P4/nmm LaCuOSe(101) on C2/c Y2SiO5(11-1) by r2SCAN+rVV10 with HSE06 band edges => valence-band edge of LaCuOSe above that of Y₂SiO₅ 3.44 eV, conduction-band edge of LaCuOSe above that of Y₂SiO₅ -0.494 eV
hexagonal CdS(112̄0) deposited on tetragonal CuGaS₂(101) by r2SCAN+rVV10 with HSE06 band edges => valence-band edge of CdS above that of CuGaS₂ -0.844 eV, conduction-band edge of CdS above that of CuGaS₂ -0.837 eV
P2/c InTaO4(110) on I-42d CuGaS2(110) by r2SCAN+rVV10 with HSE06 band edges => valence-band edge of InTaO₄ above that of CuGaS₂ -2.63 eV, conduction-band edge of InTaO₄ above that of CuGaS₂ 0.547 eV
Cmcm BaZnOS(010) on P4mm BaTiO3(100) by r2SCAN+rVV10 with HSE06 band edges => valence-band edge of BaZnOS above that of BaTiO₃ 0.790 eV, conduction-band edge of BaZnOS above that of BaTiO₃ 0.884 eV
hexagonal InGaO₃(101̄2) deposited on rock-salt LuN(100) by r2SCAN+rVV10 with HSE06 band edges => valence-band edge of InGaO₃ above that of LuN -2.45 eV, conduction-band edge of InGaO₃ above that of LuN -0.213 eV
tetragonal AlInAs₂(100) [zincblende (110)] deposited on tetragonal AlInP₂(100) [zincblende (110)] by r2SCAN+rVV10 with HSE06 band edges => valence-band edge of AlInAs₂ above that of AlInP₂ 0.582 eV, conduction-band edge of AlInAs₂ above that of AlInP₂ -0.207 eV
tetragonal CuInS₂(101) deposited on 2H-AgAlO₂(101̄0) by r2SCAN+rVV10 with HSE06 band edges => valence-band edge of CuInS₂ above that of AgAlO₂ 1.55 eV, conduction-band edge of CuInS₂ above that of AgAlO₂ -0.138 eV
cubic InP(111)A deposited on trigonal Ag₂BaS₂(0001), fit 2 by r2SCAN+rVV10 with HSE06 band edges => valence-band edge of InP above that of Ag₂BaS₂ 0.669 eV, conduction-band edge of InP above that of Ag₂BaS₂ 0.0643 eV
P4/mmm K2PtCl4(111) on Fd-3m Si(100) by r2SCAN+rVV10 with HSE06 band edges => valence-band edge of K₂PtCl₄ above that of Si -2.16 eV, conduction-band edge of K₂PtCl₄ above that of Si -0.205 eV
tetragonal CuAlSe₂(101) deposited on rhombohedral GeTe(112̄0) by r2SCAN+rVV10 with HSE06 band edges => valence-band edge of CuAlSe₂ above that of GeTe -1.01 eV, conduction-band edge of CuAlSe₂ above that of GeTe 0.594 eV
tetragonal InGaSb₂(100) [zincblende (110)] deposited on orthorhombic Ag₃PS₄(100) by r2SCAN+rVV10 with HSE06 band edges => valence-band edge of InGaSb₂ above that of Ag₃PS₄ 1.22 eV, conduction-band edge of InGaSb₂ above that of Ag₃PS₄ -0.968 eV
tetragonal PbTiO₃(100) deposited on tetragonal HgCdTe₂(100) [zincblende (110)] by r2SCAN+rVV10 with HSE06 band edges => valence-band edge of PbTiO₃ above that of HgCdTe₂ -1.57 eV, conduction-band edge of PbTiO₃ above that of HgCdTe₂ 0.853 eV